| formula | case | method | remark | electron affinity (EA) [eV] |
|---|---|---|---|---|
| GaIn5Se6 | two-dimensional (2D) nanosheet | PBEsol | doubtful | 4.3 |
| zirconium disulphide (ZrS2) | two-dimensional (2D) nanosheet, uniaxial Δa/a0 = +0.75%, with a the shortest lattice vector | WC | - | 5.3 |
| ordered Ga0.5Al0.5Te | two-dimensional (2D) nanosheet | PBEsol+SOC | doubtful | 3.7 |
| GeSnS2Se2 | sheet, -1.2% uniaxial strain along a shortest lattice vector | LDA | - | 5.8 |
| ordered Cd0.5Zn0.5Cl2 | two-dimensional (2D) nanosheet, strained +2% along both in-plane axes | optB88-vdW | - | 4.3 |
| Bi3SbTe6 | two-dimensional (2D) nanosheet | PBE | - | 4.3 |
| SnSe | sheet | WC | doubtful | 3.5 |
| vanadium(IV) sulfide (VS2) | two-dimensional (2D) nanosheet | PBE | - | 5.9 |
| WSeTe | two-dimensional (2D) nanosheet | HSE06 | doubtful | 3.9 |
| CdGeSe2 | two-dimensional (2D) nanosheet | LDA | doubtful | 5.8 |
| silver monobromide (AgBr) | two-dimensional (2D) nanosheet | PBEsol | - | 4.5 |
| zirconium nitride bromide (ZrNBr) | two-dimensional (2D) nanosheet, strained +1% along both in-plane axes | LDA | - | 5.1 |
| ordered Sn0.5Ge0.5S | two-dimensional (2D) nanosheet, -1.5% in-plane uniaxial strain perpendicular to the shortest lattice vector | PBE | - | 3.8 |
| ordered In0.5Ga0.5Se | two-dimensional (2D) nanosheet | r2SCAN | doubtful | 4.3 |
| ZrPbBr6 | two-dimensional (2D) nanosheet, strained -1.5% along both in-plane axes | r2SCAN | - | 4.2 |
| ordered SnS0.5Se0.5 | two-dimensional (2D) nanosheet | LDA | doubtful: the k-points may have missed a band edge, or a crossing of bands | 3.5 |
| As2S3 | sheet | HSE06@PBE | - | 3.5 |
| ScAsSe2Te | two-dimensional (2D) nanosheet, at the lattice parameters of ScSbSe2Te | MS2 | doubtful | 4.7 |
| ordered GeSe0.5Te0.5 | two-dimensional (2D) nanosheet, -1% in-plane uniaxial strain perpendicular to the shortest lattice vector | rev-vdW-DF2 | - | 3.9 |
| ScBiSTe2 | two-dimensional (2D) nanosheet | PBE | doubtful | 5.0 |
| ordered Cd0.5Zn0.5F2 | two-dimensional (2D) nanosheet, uniaxial Δa/a0 = +3.6%, with a the shortest lattice vector | PBEsol | - | 4.8 |
| SnSSe | two-dimensional (2D) nanosheet | MS2 | doubtful | 4.9 |
| ordered Sn0.5Ge0.5S2 | two-dimensional (2D) nanosheet | PBE | - | 5.6 |
| Bi3SbS3Te3 | sheet, +2% biaxial strain in its plane | PBE+D3 | doubtful | 4.9 |